Calculated properties

When an isolated pair of neutral Br and Bi atoms (lowest electronic state found, classical scattering by the repulsive part of the potential, Bi striking Br at rest, by laboratory energy) is calculated with scalar-relativistic r2SCAN (remark: not checked against measurements), the S$_{n}$ at 362 eV is 798 eV Å², the S$_{n}$ at 1085 eV is 1520 eV Å², the S$_{n}$ at 3615 eV is 2860 eV Å² and the S$_{n}$ at 10846 eV is 4670 eV Å².
We ran r2SCAN-D4/SMD//B3LYP-D4 on aqueous-phase scission of the germanium–oxygen bond in Ge(OGeH$_{3}$)(OH)$_{2}$-OGeH$_{3}$ (a molecular model for GeO$_{2}$) by HCl (associative mechanism, 3 additional explicit waters, preformed etchant complex at 1 mol/L) (remark: this method missed its lab check; the change with temperature is unreliable) and found that its lg(k/s⁻¹) per bond from Eyring theory at 80 °C and c(preassociated etchant) = 1 mol/L is 7.4.
When initially bare amorphous InGaZnO4, after replacing 7.7 O per nm² by 2 Cl each (1.16 nm² cell) is calculated with r2SCAN+rVV10 (remark: a rebuilt layer, which a real surface needn't reach; one patch of a glass that a learned potential made), the broken backbonds per supercell is 3.
When an O atom (bonded to 2 In and 1 Zn; 2.59 Å from the defect) at an O vacancy holding one H (charge +1; as H on metal; the missing O was bonded to 3 In and 1 Zn; nearest metals Zn at 1.9 Å, In at 2.2 Å, In at 2.4 Å, In at 2.6 Å and In at 3.5 Å) in amorphous In-Ga-Zn-O (In:Ga:Zn = 2:1:1) is calculated with r²SCAN (remark: not checked against measurements; a learned potential made the glass; without the cell's charged background, about 0.2 eV higher per unit of positive charge; with the core hole its sign may differ), the initial-state O 1s core-level binding energy shift relative to the O average in the defect-free film is -0.03 eV and the O 1s binding energy shift in the initial-state approximation, relative to the same atom without the defect is -0.01 eV.
When HfCl$_{4}$/α-quartz SiO$_{2}$(0001), geminal silanol density 9.7 nm⁻² (adsorbed as the whole molecule, 0.70 per square nanometre) is calculated with RPA+rSE@PBEsol//r2SCAN+rVV10 (remark: not checked against measurements), the adsorption energy (negative if bound) is -1.22 eV.
We ran PW6B95-D3(BJ)//ωB97X-D3(BJ) on the reactant complex of the gas-phase oxidative addition RhH(CO)3 + NH3 → RhH2(NH2)(CO)3 (singlet) (remark: not checked against measurements) and found that its H(298 K) − ΣH(free reactants, 298 K) is -30.9 kJ/mol.
We ran PBEsol ΔSCF on r2SCAN+rVV10 geometries on a C atom (bonded to 3 H and C) of intact adsorbed HNEtMe on Al$_{2}$O$_{3}$ (amorphous, 7.2 surface OH per nm²) (coverage 0.90 × 10¹⁴ cm⁻²) (remark: one small patch, and a learned potential made the glass; the surface is metastable, as it has a lower form) and found that its C 1s core-electron binding energy (CEBE) from the adsorbate-free substrate's vacuum level on a scale anchored to one measured line is 290.58 eV.
When the gas-phase reaction TiBr3 → TiBr2 + Br is calculated with PBE0-D3(BJ), the BDE at 298 K is 362.9 kJ/mol and the entropy change of the reaction at 298 K and 1 bar is 133 J/(mol K).
We ran PBE0-D3(BJ) on r2SCAN+rVV10 geometries on the reaction Si-O + H2 → Si-H + H-O of one molecule with one Si-O bond in porous organosilicate glass (SiCOH) with two methyl groups to three Si (modelled as Si27C18O45H54) (at one 1.62 Å bond picked as typical, with the attacked Si bonded to 3 O and 1 C, and the leaving O to 2 Si at an angle of 139° to the bond) (remark: the glass is a bond-switching model) and found that its calculated electronic gap of the cell at k = 0 before the gas molecule enters is 7.77 eV, its calculated Γ–Γ gap of the periodic cell at the reactant-complex geometry is 7.80 eV, its calculated electronic gap of the cell at k = 0 in the transition state (TS) is 6.24 eV and its calculated E$_{g}$(Γ) of the product cell is 7.61 eV.
When polar orthorhombic (Pca21) ZrO2 with N on 3.12% of the anion sites and compensating vacancies on 1.56% of the O sites (stress-free, Zr32O61N2 cell, uniform polarization reversal with oxygen crossing the cation planes, through Pbcm) is calculated with HSE06 on r2SCAN+rVV10 geometries (remark: not checked against measurements), the barrier height for polarization switching is 175.2 meV per formula unit.
When an ordered monolayer of the thiol C18H38S (R-SH → RS* + ½ H2, R = octadecyl) on bare Cu(100) (3.94 molecules per nm², 1 per cell) is calculated with optB88-vdW on rev-vdW-DF2 geometries (remark: not checked against measurements; without the metal adatoms that real thiolates bind), the ΔE$_{rxn}$ per molecule (vs uncoated surface + gas, negative if favourable) is -3.50 eV.
We ran HSE06 ΔSCF on r2SCAN geometries on an O atom (neighbours Zn at 1.91 Å (which has 4 O), Zn at 1.96 Å (4 O), Zn at 2.00 Å (4 O), Zn at 2.11 Å (4 O); 3.46 Å from the defect) at an O vacancy holding one H (charge +1; as H on metal; the missing O was bonded to 4 Zn; nearest metals Zn at 2.1 Å, Zn at 2.3 Å, Zn at 2.4 Å, Zn at 2.6 Å and Zn at 3.3 Å) in amorphous In-Ga-Zn-O (In:Ga:Zn = 1:1:4) (remark: not checked against measurements; a learned potential made the glass; includes a lasting rearrangement of the glass; without the cell's charged background, about 0.2 eV higher per unit of positive charge) and found that its core-electron binding energy shift ΔCEBE of O 1s from the O mean in the defect-free film is 0.03 eV.
We ran ωB97M-V//ωB97X-D3(BJ) on the reactant complex of the gas-phase abstraction Ru(EtCp)(dmpd) + OH → Ru(cyclo[C(CH2CH2)CHCHCHCH])(dmpd) + H2O (doublet; dmpd: 2,4-dimethylpentadienyl) (remark: not checked against measurements) and found that its H(298 K) − ΣH(free reactants, 298 K) is -134.8 kJ/mol.
We ran ωB97M-V//ωB97X-D3(BJ) on the AsH(NCO)⁻ + H dissociation channel of isolated AsH$_{2}$(NCO)⁻ (remark: not checked against measurements) and found that its 0 K dissociation energy is 1.94 eV.
We ran PBE0-D3(BJ) on r2SCAN+rVV10 geometries on one Ar atom in OSG (SiCOH) with a Si-CH$_{2}$-Si to Si-O-Si ratio of 1:3 (Si$_{32}$C$_{16}$O$_{48}$H$_{32}$ cell) (at the minimum-energy site of one simulation cell, centre 3.32 Å from the closest atom of the guest-free glass, closest contact Ar···H = 3.33 Å) (remark: not checked against measurements; the glass is a bond-switching model) and found that its binding energy of the dissolved species in the host (free gas as zero, negative if bound) is -0.23 eV.
When N$_{2}$ on (1×1)-H/Ru(0001), H at fcc sites (adsorbed as the whole molecule, 0.99 per square nanometre) is calculated with r2SCAN+rVV10, the shortest nonbonded N···Ru distance between adsorbate N and surface Ru is 3.88 Å and the largest change in nitrogen-nitrogen bond length on adsorption is 0.001 Å.
When Ti(NH)F$_{3}$* → TiF$_{3}$* + NH* on N/Ti-terminated TiN(100) is calculated with harmonic transition-state theory on r2SCAN+rVV10//rev-vdW-DF2 (remark: the same calculation in rev-vdW-DF2 missed its lab check on barriers), the log10(k$_{f}$/s⁻¹) at 200 °C is -16.4, the log10(k$_{f}$/s⁻¹) at 300 °C is -11.1, the log10(k$_{f}$/s⁻¹) at 400 °C is -7.4 and the log10 of the reverse rate coefficient in s⁻¹ per surface site at 300 °C, for unit coverages of the reacting species is 7.4.
We ran TASK on r2SCAN geometries on Si3Ge (P-4m2) with As on 2.08% of the Ge sites (2.5×10²⁰ cm⁻³) (ordered alloy, periodic array of neutral dopants, at the undoped r2SCAN lattice, no spin-orbit coupling) (remark: not checked against measurements) and found that its calculated undoped host band gap is 0.756 eV.
We ran HISS on an interstitial N$_{2}$ in amorphous InGaZnO_x (In:Ga:Zn = 1:4:1) (at a void-edge site hosting molecular N$_{2}$ at q = 0, neither N coordinated to a metal, E$_{F}$ = E$_{C}$, N$_{2}$ gas reference) (remark: a learned potential made the glass; not checked against measurements; without dispersion; one site in one model) and found that its E^f (q = 0) is 1.60 eV.
When Lu-substituted wurtzite AlN (16.7% cation-site substitution) (film orientation (0001), biaxial strain +1%, one Al$_{40}$Lu$_{8}$N$_{48}$ SQS, switching path: uniform, via layered hexagonal) is calculated with LDA (remark: not checked against measurements), the barrier height for polarization switching is 275.8 meV per formula unit, the energy offset of the reversed-polarization state from the starting state, without dopant migration is 2.1 meV per formula unit and the spontaneous polarization P$_{s}$ (half the switched charge along c) is 116.8 μC/cm².
When an O atom (bonded to 1 In, 1 Ga and 1 Zn; 3.80 Å from the defect) at an O vacancy holding one H (charge +1; as H on metal; the missing O was bonded to 2 Ga and 1 Zn; nearest metals Ga at 1.7 Å, Zn at 1.9 Å, Ga at 2.1 Å, Ga at 2.9 Å and In at 3.5 Å) in amorphous In-Ga-Zn-O (In:Ga:Zn = 1:3:2) is calculated with r²SCAN (remark: not checked against measurements; a learned potential made the glass; without the cell's charged background, about 0.2 eV higher per unit of positive charge; with the core hole its sign may differ), the initial-state O 1s core-level binding energy shift relative to the O average in the defect-free film is -0.19 eV and the O 1s binding energy shift in the initial-state approximation, relative to the same atom without the defect is -0.23 eV.
We ran PBE0-D3(BJ)//ωB97X-D3(BJ) on the gas-phase dissociative ionization e⁻ + SiH3(CH2Ph) → SiH2(CH2Ph) + H⁺ + 2 e⁻ (remark: not checked against measurements) and found that its thermodynamic threshold energy at 0 K is 17.34 eV.
We ran ωB97M-V//ωB97X-D3(BJ) on the gas-phase dissociation HfF4(thf)⁺ (in loosely held pieces) → HfF3(thf)⁺ + F (thf: tetrahydrofuran) (remark: not checked against measurements) and found that its 0 K dissociation energy is 2.32 eV.
We ran LAK on r2SCAN geometries on a Zn atom (neighbours O at 1.95, 1.95, 1.99 and 2.03 Å; nearest metal Ga at 2.93 Å; 2.83 Å from the defect) at interstitial H (charge 0; as H on metal; nearest metals Zn at 1.8 Å, Zn at 1.9 Å, Zn at 2.8 Å, Zn at 3.1 Å and Ga at 3.3 Å) in amorphous Ga-Zn oxide (Ga:Zn = 2:1) (remark: a learned potential made the glass; the isotropic part lacks core polarization; this form is never the stable one in HSE06) and found that its ⁶⁷Zn isotropic hf coupling is -3.8 MHz, its ⁶⁷Zn HFC tensor principal value of least magnitude is -3.5 MHz, its principal value of A(⁶⁷Zn) with the second-largest magnitude is -3.7 MHz and its zinc-67 principal hyperfine parameter A of largest magnitude is -4.1 MHz.
We ran B2GP-PLYP-D3(BJ)//ωB97X-D3(BJ) on the gas-phase dissociative ionization e⁻ + InMe2(OSiMe3) → InMe(OSiMe3)⁺ + CH3 + 2 e⁻ (remark: not checked against measurements) and found that its thermodynamic threshold energy at 0 K is 8.97 eV.
When B-substituted wurtzite Ga$_{0.75}$Sc$_{0.25}$N (16.7% cation-site substitution) (cell and ions relaxed to zero stress, single Ga$_{28}$Sc$_{12}$B$_{8}$N$_{48}$ SQS cell) is calculated with HSE06 (remark: not checked against measurements), the lattice parameter a is 3.180 Å and the lattice constant c is 5.041 Å.
We ran RPBE on r2SCAN+rVV10 geometries on one Rh atom on a free-standing 1H-WS$_{2}$ monolayer with a top-bottom S vacancy pair at the closest possible separation (remark: not checked against measurements) and found that its permeation barrier across the sheet, referenced to the landing site is 3.67 eV.
We ran transition-state theory on r2SCAN+rVV10 on the reaction Si-H + HBr → Si-Br + H2 of one molecule with one Si-H bond in a-SiN:H with 20 at.% H (Si$_{44}$N$_{62}$H$_{26}$ model) (one representative scissile bond of 1.48 Å, first coordination shells: 2 H and 2 N around the attacked Si, 1 Si around the leaving H) (remark: not checked against measurements; the glass is a bond-switching model; other bonds change too; no tunnelling or back reaction) and found that its log10(A/s⁻¹) at 25 °C (ZPE term included in A) is 13.1, its log10 of the rate constant in s⁻¹ from the pre-reaction complex at 400 °C is 12.1, its log10 of the reaction rate per bond in s⁻¹ at 400 °C, in equilibrium with the gas at 1 bar is -9.4, its log10(A/s⁻¹) at 400 °C (ZPE term included in A) is 13.1, its log10 of the rate constant in s⁻¹ from the pre-reaction complex at 900 °C is 12.5 and its log10 of the reaction rate per bond in s⁻¹ at 900 °C, in equilibrium with the gas at 1 bar is -3.2.
We ran r2SCAN ΔSCF on a metal with a share of the trapped electrons at an O vacancy (charge 0) in amorphous In-Ga-Zn-O (In:Ga:Zn = 1:1:2) (remark: not checked against measurements; a learned potential made the glass; some sites may ionize in a larger cell; some sites aren't minima in HSE06; some sites include a lasting rearrangement of the glass) and found that its In 3d XPS binding-energy shift from the element's average in the defect-free film (mean over 12 In-occupied sites) is -0.31 eV, its min. ΔBE(In 3d) (12 In sites, vs. mean In BE of the defect-free film) is -0.76 eV, its In 3d core-level binding energy shift relative to the In average in the defect-free film (maximum over 12 sites where the atom is In) is -0.09 eV and its In 3d binding energy shift scatter (1σ, 12 sites where the selected atom is In) is 0.21 eV.
When the first intermediate in the aqueous cleavage of the Ge-N bond of Ge(OH)3-NHGe(OH)3 (a cluster model of the oxidised surface of a nitride of Ge) by H2O2 (keeping its O-O bond) (3 further explicit waters, etchant at 1 mol/L, associative path; at this point: adduct) is calculated with B3LYP-D4/C-PCM, the internuclear distance of the scissile Ge–N bond to the leaving group is 1.849 Å.
We ran r2SCAN+rVV10//rev-vdW-DF2 on the reaction SiF* → F* + Si* on Mo/Si-terminated tetragonal MoSi2(110) (remark: the same calculation in rev-vdW-DF2 missed its lab check) and found that its intrinsic activation energy of the surface step, from the adsorbed reactant is 0.89 eV.
When an In atom (bonded to 6 O; 3.95 Å from the defect) at interstitial H (charge +1; as a hydroxyl; nearest metals Ga at 2.3 Å, Zn at 2.4 Å, Ga at 2.5 Å, Zn at 2.7 Å and Ga at 2.9 Å) in amorphous In-Ga-Zn-O (In:Ga:Zn = 1:2:1) is calculated with HSE06 on r2SCAN geometries (remark: such values missed their lab check, which had only other elements; a learned potential made the glass), the ¹¹⁵In C_Q is 105 MHz.